First-principles data

According to MACE-MPA-0 (machine-learned potential), Fe2RuPd in P4/mmm (remark: not the ground state) has a volume of 14 Å³/atom.
According to r2SCAN meta-GGA, pyrochlore lutetium titanate in Fd-3m, #227 (-3% biaxial strain parallel to (001)) has a volume of 11 Å³/atom.